Simulation summary

| Formula | Symmetry | Theory | Result |
|---|---|---|---|
| Cu₅In | #189 | PBEsol | frequency of the lowest Γ-point optical mode (negative values denote imaginary frequencies) 105.6 cm^-1 |
| Rb₂AuBr | #166 | SevenNet-l3i5 (machine-learned potential) | V/N 44.6 Å3/atom |
| AgAlGeSe₂S₂ | #5 | HSE06 | V/N 24.0 Å3/atom |
| ZnGa₂ZrN₄ | #82 | PBEsol0 | elastic modulus C33 218.0 GPa; elastic modulus C44 102.6 GPa; Voigt-Reuss-Hill Poisson ratio ν_VRH 0.331; polycrystalline longitudinal elastic wave velocity v_l 6.807 km s⁻¹; shear sound speed (polycrystalline) 3.421 km s⁻¹; Debye temperature from elastic constants 496.1 K |